DFT results

Within SevenNet-l3i5+D3(BJ) (machine-learned potential), SrCa₃Cu₂Sb₂ (P-4m2) is found to have a speed of sound (shear waves, polycrystal) of 1.717 km/s and a Debye temperature derived from elastic moduli of 195.5 K.

Within DFT (r2SCAN), a neutral Ni-on-Ga antisite (Ni(Ga)) (site 2 of 3) in Ni₄AuGa₃ (P4/mmm) (32-atom supercell, elemental reference states) is found to have an E_f of 1.05 eV.

The neutral Sn vacancy (V(Sn)) (site 6 of 8) in Au₃Cu₅Sn₈ (P3m1) (48-atom supercell, elemental reference states) was studied in SevenNet-0 (machine-learned potential), where its E_f equals 0.87 eV.

Fe₂Co₂Pd (I4/mmm) was studied in PET-OMat-S (machine-learned potential) (remark: without LO-TO splitting), where its maximum zone-center phonon frequency (no LO-TO splitting) equals 270 cm⁻¹.

Within hybrid DFT (HSE06), Pb substituting for Ti (site 1 of 2) in Ti4ZnInO2 (P-6m2) (1 in 16) is found to have a substitution energy E_sub of 2.61 eV.

Within r2SCAN+rVV10, a (101)-oriented surface of CaZr₄Zn₅ (P4/mmm) (6.6 Å thick layer) is found to have a density of states N(E) averaged over approximately E_F ± 0.2 eV of 1.053 states/eV per atom.

Within DFT (r2SCAN), a P dopant on an O site (P(O)) (site 2 of 3) in Ba₆O₅F (C2/m) (1 out of 15) is found to have a density of states N(E) averaged over approximately E_F ± 0.4 eV of 0.158 states/eV per atom.

Tl₂PdHgCl₆ (C2/m) was studied in rSCAN (remark: doubtful: it includes the strain energy of another functional's geometry), where its formation energy from the elements equals -0.90 eV per atom.

Within hybrid DFT (HSE06), a (110)-oriented surface of InAl₅ (P4/mmm) (4.2 Å thick layer) (remark: doubtful: it includes the strain energy of another functional's geometry) is found to have a surface energy per unit area of 0.84 J/m2.

Within DFT (PBEsol), a (110)-oriented surface of TiCo₂Sn (P4/mmm) (8.7 Å thick layer) is found to have a density of states N(E) averaged over approximately E_F ± 0.2 eV of 0.813 states/eV per atom and a spin polarisation near the Fermi level of 4.35 %.

A (010)-oriented surface of TaNbMo₂ (Cmm2) (4.6 Å thick layer) was studied in HSE12, where its E_vac − E_F equals 4.61 eV.

Within HISS, a 2D slab of Sn₃Pt₂S₁₀ (C2/m) (2 monolayers) is found to have an EA of 4.55 eV.

A (110)-oriented surface of RuNbO₄ (I4₁md) (9.6 Å thick layer) was studied in HISS, where its maximum local spin moment equals 0.726 μB.

Within hybrid DFT (HSE06), the (10-10) surface of Rb2LiCrI6 (P-3m1) (6.8 Å film) is found to have a magnetic moment of 0.30 μB/atom.

Within DFT (r2SCAN), RhAl₃ (P6₃/mmc) is found to have a density of states N(E) averaged over approximately E_F ± 0.2 eV of 0.170 states/eV per atom.

Within DFT (PBEsol), an Al dopant on a Cd site (Al(Cd)) in Cu₂CdSnTe₄ (I-42m) (1 out of 4) is found to have a substitution energy E_sub of 0.16 eV.

The neutral Mn vacancy (V(Mn)) in Mg₃MnN₃ (Cmcm) (cell size N_atoms = 28) was studied in DFT (PBEsol), where its calculated width of the largest electronic gap close to E_F equals 0.210 eV and its calculated gap between the highest occupied and lowest unoccupied levels equals 0.000 eV.

Ca₆Ir₆Al₂Ga (Immm) was studied in vdW-DF-C09, where its density of states N(E) averaged over approximately E_F ± 0.4 eV equals 0.486 states/eV per atom.

A (11-20)-oriented surface of RuB (P-6m2) (7.1 Å thick layer) was studied in DFT (PBEsol), where its density of states N(E) averaged over approximately E_F ± 0.2 eV equals 0.562 states/eV per atom.

Within optB88-vdW+U+SOC, a neutral Te-on-Pb antisite (Te(Pb)) in UPb₂TeO₈ (P2₁/c) (cell size N_atoms = 24) is found to have a calculated width of the largest electronic gap close to E_F of 1.399 eV and a calculated gap between the highest occupied and lowest unoccupied levels of 0.883 eV.

Lu₂Ge₂O₇ (C2/m) was studied in SevenNet-0 (machine-learned potential), where its polycrystalline shear modulus in the Voigt-Reuss-Hill approximation equals 52.29 GPa, its Young's modulus E in the Hill approximation equals 139.2 GPa, its largest normal-mode wavenumber at the simulation cell's Brillouin-zone center equals 935.2 cm⁻¹, its Poisson's ratio from the Hill-averaged bulk and shear moduli equals 0.331, its polycrystalline longitudinal sound velocity equals 5.586 km/s and its speed of sound (shear waves, polycrystal) equals 2.805 km/s.

Li₄Ti₄Pt₄Al₃Ga (I4mm) was studied in PET-OMAD-S (machine-learned potential) (remark: doubtful: the cell and its end members may not have kept one structure), where its mixing energy relative to LiTiPtGa and LiTiPtAl in the P4/nmm structure equals -0.368 meV/atom.

A (110)-oriented surface of Ru₃B (Cmcm) (13.3 Å thick layer) was studied in hybrid DFT (HSE06) (remark: doubtful: it includes the strain energy of another functional's geometry), where its surface energy per unit area equals 3.69 J/m2.

Ta substituting for U in Cs2UBr6 (Fm-3m) (1 in 4) was studied in DFT (PBEsol), where its maximum local spin moment equals 1.955 μB.